* cubic TiRuRhAl in F-43m, -2.4% biaxial strain in the (110) plane: DFT (PBEsol) density of states within about 0.2 eV of the Fermi level 0.061 states/eV per atom, energy relative to the unstrained cell 23.29 meV/atom, mean in-plane stress, positive in tension -11.87 GPa
* monoclinic NiCu6 in C2/m, -0.75% uniaxial strain along [010]: DFT (PBEsol) density of states within about 0.2 eV of the Fermi level 0.432 states/eV per atom, energy relative to the unstrained cell 0.309 meV/atom, uniaxial stress, positive in tension -1.312 GPa
* hexagonal Sc6ZnSe2 in P-62m, on the lattice of Sc6ZnTe2: DFT (r2SCAN) density of states within about 0.2 eV of the Fermi level 1.252 states/eV per atom
* Ta3W3Mo2 in Immm: DFT (PBEsol) density of states within about 0.2 eV of the Fermi level 0.466 states/eV per atom, shear modulus (Hill average) 115.8 GPa, Young's modulus (Hill average) 303.7 GPa, Poisson's ratio (Hill average) 0.311, longitudinal speed of sound in a polycrystal 5.068 km/s, transverse speed of sound in a polycrystal 2.652 km/s
* tetragonal Cu2SnSiP4 in I-4: MS0 density of states within about 0.2 eV of the Fermi level 0.496 states/eV per atom
* trigonal Ta2Cr3C2N3 in P3m1, -2.25% biaxial strain in the (0001) plane: SCAN+rVV10 density of states within about 0.2 eV of the Fermi level 0.222 states/eV per atom, energy relative to the unstrained cell 23.39 meV/atom, mean in-plane stress, positive in tension -18.29 GPa
* hexagonal TiAgGa in P6_3/mmc: hybrid DFT (HSE06) density of states within about 0.2 eV of the Fermi level 0.572 states/eV per atom
* tetragonal WRu3CoSi5 in P4mm, +2.4% biaxial strain in the (001) plane: r2SCAN+rVV10 density of states within about 0.2 eV of the Fermi level 0.453 states/eV per atom, energy relative to the unstrained cell 19.26 meV/atom, mean in-plane stress, positive in tension 10.58 GPa